Calculated properties

formula  symmetry  system  method  result
monoclinic Si3Ge2Sn  #8  (010) face, 8.0 Å film with H-terminated surfaces  hybrid DFT (HSE06)  calculated smallest direct gap 1.660 eV; surface energy relative to the bulk and H2 molecules 0.178 J/m²
SrAuP  P63/mmc  (11-20) surface, 8.6 Å film  hybrid DFT (HSE06)  calculated smallest direct gap 1.000 eV